First-principles data

## monoclinic Ru2PtNi (Cm, no. 8)
DFT-r2SCAN results
density of states within about 0.2 eV of the Fermi energy: 1.065 states/eV per atom
⟨v_F⟩: 3.708 10⁵ m/s

## ZrTiNiSi3 (Amm2), (010) surface, 5.6 Å film
RPBE results
density of states within about 0.2 eV of the Fermi energy: 1.014 states/eV per atom

## IrPtSi2 (P21/m), (010) surface, 3.6 Å film
DFT-r2SCAN results
density of states within about 0.2 eV of the Fermi energy: 0.469 states/eV per atom

## orthorhombic HfTa2C3 (Immm, no. 71), (001) surface plane, 4.8 Å thick film
r2SCAN+rVV10 results
density of states within about 0.2 eV of the Fermi energy: 0.590 states/eV per atom

## S-MgCuAl2
DFT-PBE results
density of states within about 0.2 eV of the Fermi energy: 0.282 states/eV per atom

## orthorhombic IrCuAl2 (Cmme, no. 67), (110) surface plane, 10.8 Å thick film
r2SCAN+SOC results
density of states within about 0.2 eV of the Fermi energy: 0.297 states/eV per atom

## trigonal PbGeCTe (P3m1, no. 156), two-dimensional (2D) nanosheet, thickness 1 layer
rev-vdW-DF2 results
density of states within about 0.2 eV of the Fermi energy: 0.236 states/eV per atom

## orthorhombic W5Mo (Cmmm, no. 65), (010) surface plane, 6.8 Å thick film
DFT (LDA) results
remark: doubtful
density of states within about 0.2 eV of the Fermi energy: 0.953 states/eV per atom

## orthorhombic CoPtGeSi (Pmn2_1, no. 31), (100) surface plane, 7.0 Å thick film
optB86b-vdW results
density of states within about 0.2 eV of the Fermi energy: 0.659 states/eV per atom

## hexagonal ordered Ta0.5Nb0.5N (P-6m2, no. 187), (11-20) surface plane, 4.4 Å thick film
DFT-PBE results
density of states within about 0.2 eV of the Fermi energy: 0.861 states/eV per atom

## orthorhombic TaW (Cmmm, no. 65), (010) surface plane, 13.9 Å thick film
vdW-DF-cx results
density of states within about 0.2 eV of the Fermi energy: 0.833 states/eV per atom

## ThTl3, (111)-oriented slab, thickness ≈ 11 Å, La substituted for the outermost Th
DFT-PBEsol results
remark: doubtful
density of states within about 0.2 eV of the Fermi energy: 0.634 states/eV per atom

## ZrTi2O (Cmmm)
DFT-PBEsol results
density of states within about 0.2 eV of the Fermi energy: 0.658 states/eV per atom
⟨v_F⟩: 2.843 10⁵ m/s

## ZrTiC (R3m), (11-20) surface, 6.4 Å film
PW91 results
density of states within about 0.2 eV of the Fermi energy: 0.987 states/eV per atom

## orthorhombic IrPtGeSi (Pmn2_1, no. 31), (010) surface plane, 11.0 Å thick film
DFT-r2SCAN results
density of states within about 0.2 eV of the Fermi energy: 0.528 states/eV per atom

## MnFe2Co2 (Imm2), (010) surface, 6.9 Å film
DFT-PBEsol results
remark: doubtful
density of states within about 0.2 eV of the Fermi energy: 1.501 states/eV per atom
spin polarization near the Fermi level: -24.53 %
maximum atom-resolved spin moment: 2.777 μ_B

## Ti2NbCN2 (P-3m1), (10-10) surface, 10.6 Å film
DFT-PBE results
density of states within about 0.2 eV of the Fermi energy: 0.432 states/eV per atom

## rhombohedral CdSnAs2 (R-3m, no. 166), (11-20) surface plane, 6.0 Å thick film
DFT-PBEsol results
density of states within about 0.2 eV of the Fermi energy: 0.777 states/eV per atom

## orthorhombic LiBC5 (Amm2, no. 38), (010) surface plane, 3.8 Å thick film
PBEsol+D3 results
density of states within about 0.2 eV of the Fermi energy: 0.170 states/eV per atom

## monoclinic ordered W0.5Mo0.5 (P2_1/m, no. 11), (001) surface plane, 10.4 Å thick film
DFT-PBE results
density of states within about 0.2 eV of the Fermi energy: 0.747 states/eV per atom

## AlCu (P4/mmm)
DFT-PBEsol results
density of states within about 0.2 eV of the Fermi energy: 0.329 states/eV per atom
⟨v_F⟩: 9.300 10⁵ m/s

## hexagonal FeTaN2 (P-6m2, no. 187), (11-20) surface plane, 4.4 Å thick film
DFT-PBE results
density of states within about 0.2 eV of the Fermi energy: 0.603 states/eV per atom
spin polarization near the Fermi level: -59.93 %
maximum atom-resolved spin moment: 3.122 μ_B

## tetragonal LaNi2SiGe (I4mm, no. 107), (110) surface plane, 4.1 Å thick film
DFT-r2SCAN results
density of states within about 0.2 eV of the Fermi energy: 0.695 states/eV per atom

## L12 ScIr3 (Pm-3m, no. 221), (111) surface plane, 11.2 Å thick film
DFT-r2SCAN results
density of states within about 0.2 eV of the Fermi energy: 0.942 states/eV per atom